[PBEsol ΔSCF on r2SCAN+rVV10 geometries] bare α-Al2O3(0001), surface O atom (bonded to 3 Al, and to Sn of the adsorbate; 0.1 Å below the adsorbate-free surface's top heavy atom; one of 3 alike) beside reacted SnCl4 (split into Cl3Sn (on Al and O) and Cl (on Al)), coverage 0.73 per nm² (remark: its lab check passed, but had no case like this; other products may be lower): O 1s core-level binding energy (CLBE, from the surface's pre-adsorption vacuum level, aligned to one measured peak) = 536.98 eV, O 1s chemical shift referenced to the substrate's own O 1s line = 1.52 eV